Simulation summary

* Ti2N (space group P-31m), (10-11) surface, 12.9 Å film: LDA calculated bandgap energy 0.0 eV
* Cu3Pt2 (space group P4_2/m), neutral vacant Pt site (Va_Pt), 40-atom host supercell: HSE06 DOS near EF (about ±0.4 eV) 0.344 states/eV per atom